Computed values

Task: estimate the r2SCAN result for shandite-type Rh3Pb2S2 (+1.6% (0001) biaxial strain, out-of-plane dimension fixed).
Answer: mean distance to the nearest neighbour 2.485 Å, shortest distance from Rh to its first shell of neighbours 2.320 Å and longest distance from Rh to its first shell of neighbours 2.320 Å